Q: What does r2SCAN give for GaTi3CN (space group P-3m1, #164)?
A: The elastic constant (C11) is 372 GPa, the elastic constant (C12) is 82.9 GPa, the elastic constant (C13) is 102 GPa, the elastic constant (C33) is 321 GPa, the elastic constant (C44) is 135 GPa and the elastic constant (C14) is 3.9 GPa.

Task: estimate the r2SCAN result for AlGa2La8 (space group Immm, #71).
Answer: colour CIELAB (L*) 85, colour CIELAB (a*) 0.00, colour CIELAB (b*) 1 and colour CIELAB (C*) 1

Task: estimate the r2SCAN+rVV10 result for C16H18N2O (space group P-1, #2).
Answer: electrons per atom (filled shells, C 2p) 2.8, band centre from the valence band top (filled shells, C 2p) -4.92 eV, electrons per atom (filled shells, H 1s) 0.7, band centre from the valence band top (filled shells, H 1s) -5.61 eV, electrons per atom (filled shells, O 2p) 4.4 and band centre from the valence band top (filled shells, O 2p) -4.98 eV

Task: estimate the r2SCAN result for In2Co3V (space group P4/mmm, #123).
Answer: net magnetic moment 0.0 μB/atom